Computed values

crystal; system; functional; remark; log₁₀(k0/s⁻¹) at 25 °C, with the zero-point term absorbed into the prefactor k0; log₁₀(k0/s⁻¹) at 400 °C, with the zero-point term absorbed into the prefactor k0; log₁₀(k0/s⁻¹) at 900 °C, with the zero-point term absorbed into the prefactor k0
hydrogenated amorphous silicon carbonitride (SiCN:H) with 21% H (modelled as Si46N32C26H28); reaction Si-N + HF → Si-F + H-N of one molecule with one Si-N bond, at one 1.79 Å bond picked as typical, with the attacked Si bonded to 3 N and 1 C, and the leaving N to 3 Si at angles of 116° and 120° to the bond; transition-state theory on r²SCAN+rVV10; "not checked against measurements; the glass is a bond-switching model; the attacked bond doesn't fully break; a higher saddle may lie on the way; no tunnelling or back reaction"; 12.2; 12.3; 12.3
amorphous Zr2Al2O7; reaction Al-O + NH3 → Al-NH2 + H-O of one molecule with one Al-O bond, at one 1.85 Å bond picked as typical, with the attacked Al bonded to 6 O, and the leaving O to 2 Al and 1 Zr at angles of 111° and 114° to the bond; transition-state theory on r²SCAN+rVV10; "not checked against measurements; a learned potential made the glass; other bonds change too; the attacked bond doesn't fully break; no tunnelling or back reaction"; 14.1; 13.6; 13.5